Simulation summary

| crystal | system | functional | remark | result |
|---|---|---|---|---|
| Ga-substituted rutile TiO2 with interstitial hydrogen (8-f.u. supercell, 1 Ga_Ti, 1 H_i) | most stable configuration found, fully relaxed cell, P1 symmetry | DFT-PBEsol | not checked against measurements | lowest optical phonon frequency ω(Γ) for the 25-atom cell with no LO-TO correction 25 cm^-1; highest Γ-point optical phonon frequency (25-atom cell, without LO-TO splitting) 3225 cm^-1 |
| rutile phase of TiO2 | (101) film, 50% of the mismatch with RhO2 accommodated elastically, space group P21/c | DFT-PBEsol | not checked against measurements | lowest optical phonon frequency ω(Γ) for the 24-atom cell with no LO-TO correction 26 cm^-1; highest Γ-point optical phonon frequency (24-atom cell, without LO-TO splitting) 806 cm^-1 |
| TiO2 in the rutile structure with Ti partially replaced by Al and Ta (1 and 1, respectively, in 8 formula units) | coherent (110) epitaxy on MoO2, most stable of the configurations tested, Cm | DFT-PBEsol | not checked against measurements; for one orientation of the dopants | lowest optical phonon frequency ω(Γ) for the 24-atom cell with no LO-TO correction 35 cm^-1; highest Γ-point optical phonon frequency (24-atom cell, without LO-TO splitting) 843 cm^-1 |
| rutile phase of TiO2 | coherent (001) epitaxy on WO2, no misfit relaxation, film symmetry I-4 | DFT-PBEsol | not checked against measurements | lowest optical phonon frequency ω(Γ) for the 24-atom cell with no LO-TO correction 110 cm^-1; highest Γ-point optical phonon frequency (24-atom cell, without LO-TO splitting) 770 cm^-1 |
| perovskite SrTiO3 with 3 Ba for Sr in 4 formula units | lowest arrangement found, (001) film at -3% biaxial strain, space group P4mm | DFT-PBEsol | not checked against measurements; for one orientation of the dopants | lowest optical phonon frequency ω(Γ) for the 20-atom cell with no LO-TO correction 100 cm^-1; highest Γ-point optical phonon frequency (20-atom cell, without LO-TO splitting) 818 cm^-1 |
| perovskite SrTiO3 | (111) film at +0.5% biaxial strain, space group Cc | DFT-PBEsol | not checked against measurements; its symmetry isn't settled | lowest optical phonon frequency ω(Γ) for the 20-atom cell with no LO-TO correction 25 cm^-1; highest Γ-point optical phonon frequency (20-atom cell, without LO-TO splitting) 816 cm^-1 |
| rutile phase of TiO2 | (001) film, 50% of the mismatch with MoO2 accommodated elastically, space group I-4 | DFT-PBEsol | not checked against measurements | lowest optical phonon frequency ω(Γ) for the 24-atom cell with no LO-TO correction 38 cm^-1; highest Γ-point optical phonon frequency (24-atom cell, without LO-TO splitting) 767 cm^-1 |
| anatase phase of TiO2 | (001) epitaxial film at a biaxial misfit strain of -0.5%, I41/amd phase | DFT-PBEsol | not checked against measurements | lowest optical phonon frequency ω(Γ) for the 24-atom cell with no LO-TO correction 69 cm^-1; highest Γ-point optical phonon frequency (24-atom cell, without LO-TO splitting) 816 cm^-1 |
| perovskite SrTiO3 with 2 substitutional Y_Ti and 1 V_O in 8 formula units | most stable configuration found, fully relaxed cell, P1 symmetry | DFT-PBEsol | not checked against measurements | lowest optical phonon frequency ω(Γ) for the 39-atom cell with no LO-TO correction 50 cm^-1; highest Γ-point optical phonon frequency (39-atom cell, without LO-TO splitting) 809 cm^-1 |
| periodic (100) heterostructure of rutile-structured TiO2 and SiO2 | 1/3 cation-plane stacking, zero stress, P2/m symmetry | DFT-PBEsol | not checked against measurements | lowest optical phonon frequency ω(Γ) for the 24-atom cell with no LO-TO correction 81 cm^-1; highest Γ-point optical phonon frequency (24-atom cell, without LO-TO splitting) 925 cm^-1 |
| NaCl-type MgO with 1 Be substituted for Mg per 16 formula units | (111) epitaxial film at a biaxial misfit strain of 0%, R3m phase | DFT-PBEsol | not checked against measurements | lowest optical phonon frequency ω(Γ) for the 32-atom cell with no LO-TO correction 193 cm^-1; highest Γ-point optical phonon frequency (32-atom cell, without LO-TO splitting) 686 cm^-1 |
| perovskite SrTiO3 with 1 La_Sr and 1 Na_Sr substitutions in 4 formula units | most stable configuration found, fully relaxed cell, P1 symmetry | DFT-PBEsol | not checked against measurements | lowest optical phonon frequency ω(Γ) for the 20-atom cell with no LO-TO correction 34 cm^-1; highest Γ-point optical phonon frequency (20-atom cell, without LO-TO splitting) 818 cm^-1 |